orthorhombic CuGe2P3 (space group Imm2); PBEsol; elastic Debye temperature θD 425.3 K [expt.: CuGe2P3 (sphalerite, F-43m): Debye temperature 710 K (calorimetric, high-temperature limit, approximate, from heat capacity at 180-550 K, heat flow calorimetry)]